First-principles data

Hf4CuP (P4/mcc), (101) surface, 8.1 Å film; HSE06; density of states N(E) averaged over approximately EF ± 0.2 eV 0.532 states/eV per atom
TlSe-type InGaSe2 (I4/mcm), (100) surface, 8.1 Å film; r²SCAN+SOC; density of states N(E) averaged over approximately EF ± 0.2 eV 0.122 states/eV per atom
U2W (I4/mmm), (100) facet, 5.1 Å thick; HSE12s; density of states N(E) averaged over approximately EF ± 0.2 eV 0.977 states/eV per atom
AgCuAu2Sn2 (Cmme), (110) facet, 10.6 Å thick; HSE06; density of states N(E) averaged over approximately EF ± 0.2 eV 0.299 states/eV per atom
zirconium(IV) telluride (ZrTe2) (P6_3mc), two-dimensional (2D) nanosheet, 2-layer stack; LDA; density of states N(E) averaged over approximately EF ± 0.2 eV 0.319 states/eV per atom
SrAu2Sn2 (P2_1/m), (010) facet, 9.2 Å thick; HSEsol; density of states N(E) averaged over approximately EF ± 0.2 eV 0.414 states/eV per atom
Ta3WSe8 (Cm), two-dimensional (2D) nanosheet, 1-layer; WC; density of states N(E) averaged over approximately EF ± 0.2 eV 0.482 states/eV per atom
Sr2Ca4La (P3m1), (11-20) surface, 9.7 Å film; HSE06; density of states N(E) averaged over approximately EF ± 0.2 eV 1.126 states/eV per atom
Mg2Pd3Sn (P-3m1), (11-20) facet, 11.3 Å thick; HSE03; density of states N(E) averaged over approximately EF ± 0.2 eV 0.337 states/eV per atom
Zr2TiNbN4 (P4mm), (110) surface, 11.1 Å film; r²SCAN+SOC; density of states N(E) averaged over approximately EF ± 0.2 eV 0.359 states/eV per atom
AuAg4Sn (Amm2), (010) surface, 9.2 Å film; r²SCAN; density of states N(E) averaged over approximately EF ± 0.2 eV 0.288 states/eV per atom
PuRh3 (Pm-3m), (111) facet, 9.1 Å thick; LDA (VWN); density of states N(E) averaged over approximately EF ± 0.2 eV 4.520 states/eV per atom
Cs2BiF6 (Fm-3m), (111) facet, 5.4 Å thick; r²SCAN (remark: doubtful: the average over energy may be far from the value at the Fermi level itself, and can even change the other way); density of states N(E) averaged over approximately EF ± 0.2 eV 0.552 states/eV per atom
V5RhPt4 (P4/mmm), (110) surface, 5.7 Å film; PBEsol; density of states N(E) averaged over approximately EF ± 0.2 eV 1.143 states/eV per atom
Fe4Co4PtNi (Amm2); BLYP; density of states N(E) averaged over approximately EF ± 0.2 eV 0.998 states/eV per atom; near-EF spin polarization -53.03 %; maximum local spin moment 2.653 Bohr magnetons
Sc2MoSi2 (P4/mbm), (100) facet, 10.0 Å thick; HSE06; density of states N(E) averaged over approximately EF ± 0.2 eV 0.452 states/eV per atom